Calculated properties

## low-density amorphous structure of InGaZnO4 at 4.75 grams per cubic centimetre, O atom (neighbours Ga at 2.00 Å (which has 4 O), In at 2.05 Å (4 O), In at 2.09 Å (6 O); 2.55 Å from the defect) at interstitial H (charge -1; as H on metal; nearest metals Ga at 1.7 Å, Zn at 1.8 Å, Ga at 3.1 Å, In at 3.4 Å and In at 3.5 Å)
LAK ΔSCF on r2SCAN geometries results
remark: not checked against measurements; a learned potential made the glass; usually not the lowest form at this charge; without the cell's charged background, about 0.2 eV higher per unit of positive charge
oxygen 1s core-level binding energy minus its mean value in the film without defects: -0.37 eV